Calculated properties

* CuGaRhO4 (P4122): DFT (r2SCAN) log moment slope with log volume -0.01, hydrostatic bulk modulus 171 GPa
* AgCrZrS4 (P2/m, No. 10): DFT (r2SCAN) net magnetic moment 0.00 μB per atom
* CaPb4S5 (Immm): r²SCAN shifted to the HSE06 gap with spin–orbit coupling refractive index at 589 nm (along a) 4.11, refractive index at 589 nm (along b) 4.61, refractive index at 589 nm (along c) 4.12
* Au3GaSi (Cmcm, No. 63): DFT (r2SCAN) permittivity at 633 nm (ε1) -0.97, permittivity at 633 nm (ε2) 13